r2SCAN run on Sc2ZrTaN5 (space group Cmcm) finished: net magnetic moment = 0.00 μB/atom
r2SCAN+U run on FeF3 (space group P6322) finished: net magnetic moment = 0.00 μB/atom
r2SCAN run on BaCo4N2 (space group P-1) (remark: the magnetic order is undecided) finished: net magnetic moment = 1.06 μB/atom
HSE06 run on CoF2 (space group P42/mnm) finished: net magnetic moment = 0.00 μB/atom
r2SCAN run on SrHfN2 (space group P4/nmm) finished: net magnetic moment = 0.00 μB/atom
r2SCAN+rVV10 run on Si3As2S3 (space group C2) finished: net magnetic moment = 0.00 μB/atom
r2SCAN run on Cr5S6 (space group C2/m) finished: net magnetic moment = 0.00 μB/atom; vs observed: Cr5S6 (ordered NiAs type, P-31c): saturation moment per atom 0.05 μB (maximum value, in ferrimagnetic state above 158 K)
r2SCAN run on Fe6Al5Ge (space group P2/m) finished: net magnetic moment = 0.00 μB/atom
HSE06 run on KTcPO5 (space group C2) finished: net magnetic moment = 0.00 μB/atom
r2SCAN run on W3In (space group Fm-3m) finished: net magnetic moment = 0.00 μB/atom
r2SCAN+rVV10 run on Rb2GeO2S (space group C2/c) finished: net magnetic moment = 0.00 μB/atom
r2SCAN run on In2S3 (space group I41/amd) finished: net magnetic moment = 0.00 μB/atom
PBEsol run on Fe3CuAl2 (space group Amm2) finished: net magnetic moment = 0.90 μB/atom
r2SCAN+rVV10 run on BiIn3Te6 (space group P21/c) finished: net magnetic moment = 0.00 μB/atom
r2SCAN run on Be23Si5N22 (space group Pmm2) finished: net magnetic moment = 0.00 μB/atom
r2SCAN run on V3CN2 (space group P63/mmc) finished: net magnetic moment = 0.00 μB/atom
r2SCAN+rVV10 run on Bi2Fe3O7 (space group P21) finished: net magnetic moment = 0.00 μB/atom
r2SCAN run on Ag2IrWO6 (space group P2/m) (remark: the magnetic order is undecided) finished: net magnetic moment = 0.03 μB/atom
r2SCAN run on Li2Mn2GaTe5 (space group P1) finished: net magnetic moment = 0.90 μB/atom
r2SCAN+rVV10 run on ZnGe2P2 (space group P-3m1) finished: net magnetic moment = 0.00 μB/atom
PBEsol run on Ti2In (space group P63/mmc) finished: net magnetic moment = 0.00 μB/atom
r2SCAN run on VMoP2 (space group P-6m2) finished: net magnetic moment = 0.00 μB/atom
r2SCAN+rVV10 run on K2CdO(O2) (space group Cc) finished: net magnetic moment = 0.00 μB/atom
r2SCAN+rVV10 run on Hf2O3Se (space group P-1) finished: net magnetic moment = 0.00 μB/atom